Calculated properties

(1 0 1)-oriented tetragonal germanium disulfide surface in I-42d, #122 by r²SCAN+rVV10 -> γ_surf 0.7 J m⁻²
cubic perovskite thallium magnesium fluoride by HSE06 -> computed minimum direct band gap 5.37 eV
monoclinic PdMnO4 in P2/m, #10 by r²SCAN+U -> compression modulus 220 GPa
Ba3Ge4P6 in P21/m by r2SCAN -> enthalpy of formation -0.7 eV per atom
ZnTa2N4 in Fd-3m, (100) surface, another cut by r2SCAN (remark: may be polar) -> γ_surf 1.6 J m⁻²
La8Ge5Se in I-4 by r2SCAN -> D_calc 6.33 g cm⁻³, formation energy with respect to competing phases 27 meV atom⁻¹, cohesion energy 4.93 eV per atom, N(EF) 1.03 per eV per atom
(1 0 0)-oriented orthorhombic Al4Mn3 surface in Immm, #71 by r2SCAN -> γ_surf 1.2 J m⁻²
zinc-blende CuCl in F-43m by HSE06 -> computed minimum direct band gap 2.41 eV; vs expt.: band gap = 3.4 eV (zincblende)